MgO, neutral Va_O center, neutral by r²SCAN (remark: this method missed its lab check) => formation energy with respect to 1/2 O2 in the gas phase 7.40 eV
RbI, neutral I vacancy, rock-salt, charge 0, unpaired electrons: 1 by HSE06 (remark: this method missed its lab check) => formation energy with respect to 1/2 I2 in the gas phase 3.81 eV
orthorhombic YF3, neutral Va_F center (on the site with bonds of Y 2.29, Y 2.30, Y 2.30 Å), neutral, unpaired electrons: 1 by HSE06 (remark: not checked against measurements) => formation energy with respect to 1/2 F2 in the gas phase 6.64 eV
KCl, pair of cation and anion vacancies (Schottky defect) by HSE06 => E_form for widely separated, fully ionized defects 2.13 eV
Al2O3, neutral O vacancy (on the site with bonds of Al 1.80, Al 1.94, Al 2.00, Al 2.00 Å), θ-phase, charge 0 by RPA+ on r²SCAN's orbitals (remark: this method missed its lab check) => formation energy with respect to 1/2 O2 in the gas phase 7.34 eV
hexagonal La2O3, neutral Va_O center (on the site with bonds of La 2.73, La 2.73, La 2.73, La 2.73, La 2.73, La 2.73 Å), neutral by r²SCAN (remark: this method missed its lab check) => formation energy with respect to 1/2 O2 in the gas phase 6.60 eV
β-Ga2O3, neutral Va_O center (on the site with bonds of Ga 1.83, Ga 1.94, Ga 1.94 Å), neutral by CCSD(T) embedded in RPA+ (remark: this method missed its lab check) => formation energy with respect to 1/2 O2 in the gas phase 5.38 eV
rhombohedral YOF, neutral Va_O center, neutral by HSE06 (remark: this method missed its lab check) => formation energy with respect to 1/2 O2 in the gas phase 6.92 eV
Si2N2O, neutral O vacancy, orthorhombic, charge 0 by HSE06 (remark: this method missed its lab check) => formation energy with respect to 1/2 O2 in the gas phase 5.73 eV